First-principles data

With PET-OMat-S (machine-learned potential), we obtain for ZnHgS2 (space group P3m1) an elastic constant C44 of 22.30 GPa, a Poisson's ratio (Hill average) of 0.321, a longitudinal speed of sound in a polycrystal of 3.903 km/s, a transverse speed of sound in a polycrystal of 2.003 km/s and an elastic Debye temperature of 233.5 K. Calculations on RuBi₂ScO₆ (space group R3) with SevenNet-0 (machine-learned potential) yield an elastic constant C44 of 43.06 GPa, a Poisson's ratio (Hill average) of 0.323, a longitudinal speed of sound in a polycrystal of 4.069 km/s, a transverse speed of sound in a polycrystal of 2.080 km/s and an elastic Debye temperature of 292.2 K. Calculations on CdZn₂Hg₃S₃Se₃ (space group P31m) with PET-OMAD-S (machine-learned potential) yield an elastic constant C44 of 15.27 GPa, a Poisson's ratio (Hill average) of 0.359, a longitudinal speed of sound in a polycrystal of 3.534 km/s, a transverse speed of sound in a polycrystal of 1.658 km/s and an elastic Debye temperature of 190.9 K. With GGA-PBE, we obtain for B2 rhodium aluminide an elastic constant C44 of 109.0 GPa, a Poisson's ratio (Hill average) of 0.299, a longitudinal speed of sound in a polycrystal of 6.313 km/s, a transverse speed of sound in a polycrystal of 3.383 km/s and an elastic Debye temperature of 472.2 K. Calculations on Ga₃In₂Hf₃ (space group P6̄m2) with PET-OMat-S (machine-learned potential) yield an elastic constant C44 of 40.47 GPa. With MACE-MPA-0 (machine-learned potential), we obtain for MoLi₄O₄ (space group I4/m) an elastic constant C44 of 27.49 GPa, a Poisson's ratio (Hill average) of 0.310, a longitudinal speed of sound in a polycrystal of 6.581 km/s, a transverse speed of sound in a polycrystal of 3.454 km/s and an elastic Debye temperature of 512.5 K. With PET-OMat-S (machine-learned potential), we obtain for MnHgTe₂ (space group P4̄m2) (remark: not the ground state) an elastic constant C44 of 16.78 GPa. With PET-OMat-S (machine-learned potential), we obtain for ZrTaAlC (space group P-3m1) an elastic constant C44 of 106.7 GPa, a Poisson's ratio (Hill average) of 0.225, a longitudinal speed of sound in a polycrystal of 5.795 km/s, a transverse speed of sound in a polycrystal of 3.454 km/s and an elastic Debye temperature of 452.9 K. With MEAM (force field), we obtain for NiCo₂Fe₂ (space group R3m) an elastic constant C44 of 56.63 GPa. With MACE-MPA-0 (machine-learned potential), we obtain for MoCrN₂ (space group P3̄m1) an elastic constant C44 of 196.8 GPa, a Poisson's ratio (Hill average) of 0.298, a longitudinal speed of sound in a polycrystal of 9.188 km/s, a transverse speed of sound in a polycrystal of 4.927 km/s and an elastic Debye temperature of 780.0 K. Calculations on Sr₆N₂BiP (space group Fm3̄m) with GGA-PBE yield an elastic constant C44 of 35.67 GPa, a Poisson's ratio (Hill average) of 0.175, a longitudinal speed of sound in a polycrystal of 4.519 km/s, a transverse speed of sound in a polycrystal of 2.837 km/s and an elastic Debye temperature of 307.4 K. With revPBE, we obtain for Ag (space group Fm-3m) an elastic constant C44 of 45.65 GPa. As measured, it has a C44 of 46.1 GPa (single crystal).